First-principles data

DFT-PBEsol run on CuPSe (111) (#62) finished: surface energy = 0.50 J/m2